Calculations on the barium chromium oxide BaCr10O15 (space group Cmce) with HSE06 yield a calculated smallest direct band-gap energy Eg,dir of 0.86 eV.